When EuZnS2 [R-3m] is calculated with LDA (VWN) (remark: doubtful), the mean density of states in a window of roughly ±0.2 eV centred on E$_F$ is 0.351 states/eV per atom and the spin polarization near the Fermi level is 91.30 %. When Ga$_2$Te$_5$ [I4/m] is calculated with PBEsol, the Hill shear modulus is 19.89 GPa, the Hill Young's modulus E$_H$ is 46.16 GPa, the C$_{11}$ is 49.73 GPa, the C$_{12}$ is 1.84 GPa and the C$_{13}$ is 9.68 GPa. We ran PBE on InBNSb [Cm] and found that its density ρ is 5.395 g/cm3, its nearest-neighbor distance averaged over all atoms is 1.787 angstrom, its unit cell dimension a is 4.435 angstrom, its lattice parameter b is 6.321 angstrom, its length of lattice vector c is 6.071 angstrom and its conventional unit-cell parameter β is 109.0 deg. When SnPbS$_3$ [R3m] is calculated with PBE, the density ρ is 4.971 g/cm3, the nearest-neighbor distance averaged over all atoms is 2.642 angstrom, the unit cell dimension a is 3.794 angstrom, the length of lattice vector c is 33.94 angstrom and the avg. NN distance at the Pb site (6 neighbors) is 3.232 angstrom. When SnPbS3 (orthorhombic, Pnma) is measured, the density is 5.96 g/cm³. When MgSnS$_2$ [P$\bar{6}$m2] is calculated with PET-OMat-S (machine-learned potential) (remark: doubtful: it includes the strain energy of another functional's geometry), the formation enthalpy is -0.68 eV atom⁻¹. We ran WC on Bi$_3$Au [P4/mmm] (at 4 GPa) and found that its cell volume per atom is 28.8 Å^3/atom. We ran PBE on Fe$_3$TeO$_6$ [R3] (+1.5% uniaxial strain along [0001]) and found that its cell volume per atom is 11.4 Å^3/atom. We ran r2SCAN on Sn$_2$NiCu$_5$ [Amm2] (-2% biaxial strain in the (010) plane) and found that its cell volume per atom is 13.6 Å^3/atom.